DFT results

crystal	system	functional	remark	longest Ti-C bond length within the adsorbate [Å]	C-C bond length within the adsorbate [Å]	longest Ti-Cl bond length within the adsorbate [Å]
TiCpCl3 adsorbed on Si-terminated C54-TiSi2(111) precovered with 8.8 Si per nm²	1.82 nm² cell	rev-vdW-DF2	the search may have missed a lower arrangement of the layer	2.37	1.42	2.25